{"compound": "α-cristobalite SiO2(101) with 4.9 single silanols per nm²", "system": "reaction OH* + phenol → OPh* + H2O (surface group's replacement), 1.63 nm² cell", "method": "r2SCAN+rVV10", "highest occupied orbital energy E_HOMO of the unreacted slab (vacuum level at zero) [eV]": -8.31, "slab LUMO energy relative to vacuum before the reaction step [eV]": -1.59, "change in the supercell dipole moment along the outward surface normal from the pre-reaction surface to the TS [e Å]": 0.32, "transition-state Hirshfeld charge of the reacting silicon atom [e]": 0.57}
{"compound": "Si0.5Ge0.5(100)-(2×1), with one Cl on each dimer atom", "system": "etch step Cl2(g) → Cl (held as an anion, near the surface but with no covalent bond to it) + Cl (on the site's neighbour Ge and the site's own Si), with the surface's Ge-Si (the named bond) parted (the first reaction of Cl2 near the Si-Ge dimer bond of (*Ge)2(*GeCl)SiCl), near the site: one Ge that starts bonded to Cl at 2.16, Si at 2.40, Si at 2.41 and Si at 2.46 Å, 1.22 nm² cell", "method": "r2SCAN+rVV10", "remark": "its k-points omit Γ, so the gap may be too wide; one random arrangement of the alloy", "slab valence band maximum (VBM) including surface states, relative to vacuum, before reaction [eV]": -6.30, "lowest unoccupied level of the slab relative to the vacuum level before reaction [eV]": -4.82}
{"compound": "β-Si3N4(0001) functionalized with 6.0 NH2 and 6.0 NH per square nanometer", "system": "reaction N-AlEt2* + N2H4 → N-AlEt(NHNH2)* + C2H6 (co-reactant's ligand exchange; following N-H* + AlEt3 → N-AlEt2* + C2H6; the grafted Al is bonded to one N and two NH2 of the surface), slab area 1.50 nm² per cell", "method": "r2SCAN+rVV10", "highest occupied level of the slab relative to the vacuum level after the reaction and removal of any gaseous product [eV]": -4.59, "vacuum-referenced LUMO level of the slab after the step and desorption of any gaseous product [eV]": -0.94, "difference in surface-normal dipole per cell, reacted surface without any gaseous product minus the step's starting surface (positive towards the vacuum) [e Å]": -0.12}
{"compound": "Ge(100)-(2×1), with one F on each dimer atom", "system": "etch step (*Ge)GeF3 + F2(g) → *GeF + GeF4(g) (F2 breaking the last Ge-Ge back bond; once the site has reacted with 2 F2), 1.28 nm² cell", "method": "r2SCAN+rVV10", "remark": "its k-points omit Γ, so the gap may be too wide", "slab valence band maximum (VBM) including surface states, relative to vacuum, before reaction [eV]": -7.50, "lowest unoccupied level of the slab relative to the vacuum level before reaction [eV]": -6.06}